Simulation summary

Task: estimate the r2SCAN+SOC result for a (11-20)-oriented Pb3ZnCa5 surface [No. 193] (9.4 Å film).
Answer: work function Φ 3.4 eV

Task: estimate the DFT (PBEsol) result for a neutral N vacancy (next to 3 In and 1 Sc) in ScIn3GaN5 [R3m] (30-atom cell) (remark: doubtful: the moment doesn't fit the electron count, so bands are partly filled on this k-mesh).
Answer: total spin magnetic moment of the cell 0.875 μ_B and maximum site-projected spin moment 0.078 μ_B

Task: estimate the PBEsol+D3(BJ)-ATM result for a neutral Ce-on-Ba antisite in BaCeI4 [C2/c] (24-atom cell).
Answer: DOS near EF (about ±0.4 eV) 1.600 states/eV per atom, spin polarization near the Fermi level 84.49 %, total spin magnetic moment of the cell 6.988 μ_B and maximum site-projected spin moment 1.482 μ_B

Task: estimate the HSE06 hybrid DFT result for vanadium at the Ti position (3-fold site) in W4Ti4C5 [No. 160] (1 in 8).
Answer: DOS near EF (about ±0.4 eV) 0.339 states/eV per atom

Task: estimate the HSE06 hybrid DFT result for Bi substituting for V in paramontroseite VO2 [Pnma] (1 in 8).
Answer: total spin magnetic moment of the cell 6 μ_B and maximum site-projected spin moment 1.072 μ_B

Task: estimate the PBEsol+DMFT result for Ru2B3 [No. 194].
Answer: highest long-lived on-site d-electron moment in the paramagnetic (PM) phase 0.064 μ_B and max. instantaneous d moment 1.513 μ_B

Task: estimate the r2SCAN+D3(BJ) result for Sn3VSSe7 [No. 6].
Answer: a-axis lattice constant 6.117 Å, b lattice parameter 3.720 Å, lattice constant c 13.08 Å, crystal density 5.534 g cm⁻³, average nearest-neighbor distance ⟨dNN⟩ 2.593 Å and β angle of the conventional unit cell 90.69 °

Task: estimate the HSE06 hybrid DFT result for Al4La3 [No. 71].
Answer: bulk modulus B 52 GPa